Calculated properties

SevenNet-l3i5 (machine-learned potential) predicts that InAlGa2Cu4Pd4Zr4 in I-42m has an enthalpy of formation of -0.54 eV per atom.

r2SCAN meta-GGA gives Hg3SSe2 in Cmc21 an enthalpy of formation of -0.24 eV per atom.